Calculated properties

Calculations on ZrTa2C3 (Immm) with DFT-PBE yield a density of states within about 0.4 eV of the Fermi energy of 0.287 states/eV per atom.

With PBE+D3, we obtain for Cl_Se (next to 1 Bi and 2 Sb) in a sheet of BiSbSe2Te (substituted fraction x = 1/8) (remark: doubtful: the moment doesn't fit the electron count, so bands are partly filled on this k-mesh) a total spin magnetic moment of the cell of 0.562 μ_B and a maximum spin magnetic moment on a single atom of 0.076 μ_B.

Calculations on a (010)-oriented β-WP2 surface (11.1 Å slab) with DFT-PBEsol yield a WF of 4.94 eV.

With PBEsol+D3(BJ), we obtain for a (100)-oriented α-PbO2-type SnO2 surface (9.6 Å slab) an E_vac − E_VBM of 7.96 eV. Experimentally, SnO2 (P42/mnm) has an ionisation energy of 7.9 eV.

With DFT (LDA), we obtain for alpha-Ta2C (P-3m1) a density of states within about 0.2 eV of the Fermi energy of 0.240 states/eV per atom and a mean Fermi speed of 4.229 10⁵ m/s.

Calculations on ZrTiSi2 (Pmn2_1, #31) with DFT-PBEsol yield a density of states within about 0.2 eV of the Fermi energy of 0.291 states/eV per atom.

With DFT-PBE, we obtain for a (11-20)-oriented Sn2GeSi surface (R3m, #160) (slab thickness 4.3 Å, H-passivated) an E_vac − E_VBM of 4.91 eV.

With LDA (VWN), we obtain for a (0001)-oriented hexagonal close-packed Pb surface (17.5 Å slab) (remark: doubtful: it includes the strain energy of another functional's geometry) a γ_surf of 0.40 J m⁻². In the lab, Pb (Fm-3m) shows a mean surface energy of 0.56 J/m² (generally measured just below melting point).

With DFT-PBE, we obtain for W2MoO9 (Cmmm, #65) a theoretical Eg of 0.28 eV.

With rev-vdW-DF2, we obtain for a 2D slab of SnZrF6 (P2/c, #13) (1-layer-thick film) an E_vac − E_VBM of 7.13 eV.

With DFT-PBE, we obtain for a neutral Hf vacancy in HfTiO4 (Pmn21) (24-atom cell, from the pure elements) a formation energy of 16.69 eV.

With MACE-MPA-0 (machine-learned potential), we obtain for a (100)-oriented AgPt3Au2 surface (C2, #5) (4.6 Å slab) a γ_surf of 0.97 J m⁻².

Calculations on the (100) surface of FeB-type HfSi (Pnma) (13.7 Å film) with r2SCAN+rVV10 (remark: doubtful: it includes the strain energy of another functional's geometry) yield a γ_surf of 2.86 J m⁻².

Calculations on a (100)-oriented GaAlN2 surface (Pmn2_1, #31) (9.4 Å slab) with PBE+D3(BJ) yield an E_vac − E_VBM of 5.92 eV.

With vdW-DF, we obtain for a (110)-oriented chalcopyrite AgGaS2 surface (8.2 Å slab) (remark: doubtful: it includes the strain energy of another functional's geometry) a γ_surf of 0.44 J m⁻².

Calculations on Fe5Co2 (C2/m, #12) with MEAM (force field) (remark: without LO-TO splitting) yield a highest phonon wavenumber at q = 0 (without LO–TO splitting) of 293 cm-1.

Calculations on a (10-10) thin film of TiS (roughly 8 Å in thickness, outermost S sites occupied by Se) with DFT-PBE yield a WF of 4.02 eV.

With DFT-r2SCAN, we obtain for Sn2SiGeO8 (Pmmm, #47) (remark: doubtful: the cell and its end members may not have kept one structure) an enthalpy of mixing ΔH_mix from the Pmmm end members SnGeO4 and SnSiO4 of -2.628 meV atom⁻¹.

Calculations on a (110)-oriented Ti2CuAl surface (Pmmm, #47) (9.2 Å slab) with DFT-PBEsol yield a density of states within about 0.2 eV of the Fermi energy of 1.082 states/eV per atom.

Calculations on a 2D slab of ZrSnSe4 (P2/m, #10) (1-layer-thick film) with optB88-vdW yield a WF of 6.07 eV.

Calculations on a (11-20)-oriented CdHgZn2S4 surface (P3m1, #156) (10.0 Å slab) with DFT-PBE yield a conduction band minimum below the vacuum level of 4.41 eV.

Calculations on Nb2W3 (Fmmm, #69) with DFT-PBE yield a frequency of the lowest Γ-point optical mode (negative values denote imaginary frequencies) of 66.30 cm-1.

With RPBE, we obtain for a (110)-oriented Co2ZnSn surface (P4/mmm, #123) (4.3 Å slab) (remark: doubtful: it includes the strain energy of another functional's geometry) a γ_surf of 0.90 J m⁻².

Calculations on Ti_In in In2Al3N5 (R-3m, #166) (substituted fraction x = 1/8) with LAK yield a total spin magnetic moment of the cell of 1.001 μ_B and a maximum spin magnetic moment on a single atom of 0.891 μ_B.